Formula & Symmetry & Theory & Remark & Result \\
\hline
As2K4Zn & R-3m, rhombohedral & HSE & - & calculated E_g (direct) 1.44 eV; calculated E_gap with SO coupling 1.35 eV \\
Cu2GeHgS2Se2 & C2, monoclinic & HSE & - & calculated E_g (direct) 0.82 eV; crystallographic density D_x 5.94 g cm⁻³; energy relative to competing phases 10 meV atom⁻¹ \\
Ba5SrO6 & C2/m & HSE & - & calculated E_g (direct) 3.43 eV; calculated E_gap with SO coupling 3.39 eV \\
chalcopyrite AlLiTe2 & - & HSE & - & calculated E_g (direct) 3.08 eV; calculated E_gap with SO coupling 2.84 eV \\
Ge3P4 & P-43m, cubic & HSE & - & calculated E_g (direct) 0.82 eV; calculated E_gap with SO coupling 0.77 eV; crystallographic density D_x 3.99 g cm⁻³; energy relative to competing phases 54 meV atom⁻¹ \\
AgNaO & I4/mmm, tetragonal & HSE & - & calculated E_g (direct) 2.63 eV; calculated E_gap with SO coupling 2.40 eV \\
ordered Mg0.5Hg0.5SiAs2 & I-4, tetragonal & r2SCANh & - & calculated E_g (direct) 1.64 eV; calculated E_gap with SO coupling 1.58 eV; crystallographic density D_x 5.14 g cm⁻³; energy relative to competing phases 10 meV atom⁻¹ \\
Cs2GeSe3 & C2/m, monoclinic & HSE & - & calculated E_g (direct) 2.79 eV; calculated E_gap with SO coupling 2.66 eV \\
cubic perovskite CaCsF3 & Pm-3m, cubic & HSE & - & calculated E_g (direct) 9.35 eV \\
Gd2HgS4 & Fd-3m, cubic & HSE & - & calculated E_g (direct) 1.17 eV; calculated E_gap with SO coupling 1.12 eV \\
AgO2Y & P6_3/mmc, hexagonal & HSE & - & calculated E_g (direct) 4.34 eV; calculated E_gap with SO coupling 3.83 eV; crystallographic density D_x 5.75 g cm⁻³; energy relative to competing phases -21 meV atom⁻¹ \\
ErO9Ta3 & P2_1/m, monoclinic & HSE & 4f levels left out & calculated E_g (direct) 4.29 eV; calculated E_gap with SO coupling 4.06 eV \\
LaMnNbO6Sr & Pc, monoclinic & HSE & - & calculated E_g (direct) 3.32 eV \\
Be2GeSiN4 & Pc & HSE & - & calculated E_g (direct) 6.11 eV; calculated E_gap with SO coupling 6.07 eV \\
CaLaMgTaO6 & P21 & HSE & - & calculated E_g (direct) 6.05 eV \\
F5KTe & Pbcm, orthorhombic & HSE & - & calculated E_g (direct) 7.02 eV; calculated E_gap with SO coupling 6.80 eV \\